TM gives a CrPd$_{2}$Au$_{6}$(001) slab (space group C2/m) (6.1 Å slab) (remark: not the ground state) a DOS near E$_{F}$ (about ±0.2 eV) of 0.558 states/eV per atom, a near-E$_{F}$ spin polarization of 30.61 % and a max. atomic spin moment m$_{s}$ of 3.434 Bohr magnetons.

LDA predicts that a Ti$_{3}$VAl$_{2}$N$_{2}$(11-20) slab (space group P3m1) (5.9 Å slab) has a DOS near E$_{F}$ (about ±0.2 eV) of 0.733 states/eV per atom.

LDA predicts that a Zr$_{4}$AuAs(101) slab (space group P4/mcc) (4.2 Å slab) has a DOS near E$_{F}$ (about ±0.2 eV) of 1.163 states/eV per atom.

LDA predicts that the (311) surface of AuIn2 (space group Fm-3m) (9.9 Å film) has a DOS near E$_{F}$ (about ±0.2 eV) of 0.413 states/eV per atom.

MS-B86bl predicts that a PdNi$_{4}$Cu$_{4}$(110) slab (space group I4/mmm) (10.7 Å slab) has a DOS near E$_{F}$ (about ±0.2 eV) of 0.735 states/eV per atom, a near-E$_{F}$ spin polarization of -46.32 % and a max. atomic spin moment m$_{s}$ of 0.898 Bohr magnetons.

vdW-DF-cx gives Hf3Se (space group Cmcm) a DOS near E$_{F}$ (about ±0.2 eV) of 0.632 states/eV per atom.

HSE06 gives CuHfP$_{2}$ (space group P4/nmm) a DOS near E$_{F}$ (about ±0.2 eV) of 0.255 states/eV per atom.

PBEsol gives a CaNi$_{2}$In$_{2}$(010) slab (space group C2/m) (8.0 Å slab) a DOS near E$_{F}$ (about ±0.2 eV) of 0.692 states/eV per atom.

PBEsol gives a (11-20)-cut slab of Zr$_{4}$GeC$_{2}$As (about 8 Å thick, with scandium in place of the outermost zirconium) a DOS near E$_{F}$ (about ±0.2 eV) of 0.441 states/eV per atom.

PBEsol gives Sr$_{5}$AgZn$_{4}$ (space group P4/mmm) a DOS near E$_{F}$ (about ±0.2 eV) of 0.696 states/eV per atom.

r2SCAN gives a NbNiAs(001) slab (space group Pnma) (10.8 Å slab) a DOS near E$_{F}$ (about ±0.2 eV) of 0.531 states/eV per atom.

r2SCAN predicts that a η-AuSn$_{4}$(100) slab (space group Ccce) (13.1 Å slab) (remark: doubtful: the k-mesh, or the interpolation on it, may be too coarse) has a DOS near E$_{F}$ (about ±0.2 eV) of 0.496 states/eV per atom.

HSE06 gives a Ni$_{2}$AuAgSn$_{4}$(010) slab (space group C2/m) (6.1 Å slab) a DOS near E$_{F}$ (about ±0.2 eV) of 0.378 states/eV per atom.

PBEsol gives an YNbN$_{2}$(11-20) slab (space group P6$_{3}$/mmc) (7.9 Å slab) a DOS near E$_{F}$ (about ±0.2 eV) of 0.492 states/eV per atom.

HSE06 gives the (100) surface of Hf2Zr2VN5 (space group C2/m) (13.7 Å film) a DOS near E$_{F}$ (about ±0.2 eV) of 0.159 states/eV per atom, a near-E$_{F}$ spin polarization of -19.46 % and a max. atomic spin moment m$_{s}$ of 2.066 Bohr magnetons.

BLYP gives a HfTiMoPd(110) slab (space group P4mm) (9.1 Å slab) a DOS near E$_{F}$ (about ±0.2 eV) of 1.006 states/eV per atom.

BEEF-vdW gives TiCuGeSi (space group P4/nmm) a DOS near E$_{F}$ (about ±0.2 eV) of 0.515 states/eV per atom.

mBEEF gives ZrV$_{2}$Ru$_{3}$ (space group P4/mmm) a DOS near E$_{F}$ (about ±0.2 eV) of 0.834 states/eV per atom.

r2SCAN+SOC predicts that a ZrAg$_{2}$(100) slab (space group I4/mmm) (7.0 Å slab) has a DOS near E$_{F}$ (about ±0.2 eV) of 0.938 states/eV per atom.

HSE06 gives the (11-20) surface of CoCu5Sn6 (space group R-3) (10.6 Å film) (remark: doubtful) a DOS near E$_{F}$ (about ±0.2 eV) of 0.453 states/eV per atom.

r2SCAN predicts that the (100) facet of NdRh2B2C (space group I4/mmm) (3.8 Å slab) has a DOS near E$_{F}$ (about ±0.2 eV) of 0.545 states/eV per atom, a near-E$_{F}$ spin polarization of 36.44 % and a max. atomic spin moment m$_{s}$ of 2.854 Bohr magnetons.

r2SCAN predicts that the (11-20) surface of CoPd3 (space group R-3m) (5.4 Å film) has a DOS near E$_{F}$ (about ±0.2 eV) of 0.935 states/eV per atom, a near-E$_{F}$ spin polarization of -58.01 % and a max. atomic spin moment m$_{s}$ of 2.253 Bohr magnetons.

PBEsol+D3(BJ) gives La$_{4}$BBrCl$_{4}$ (space group C2/m) a DOS near E$_{F}$ (about ±0.2 eV) of 0.479 states/eV per atom.

PBEsol gives the (010) surface of Ca2Cu2Ga (space group C2/c) (8.3 Å film) a DOS near E$_{F}$ (about ±0.2 eV) of 0.636 states/eV per atom.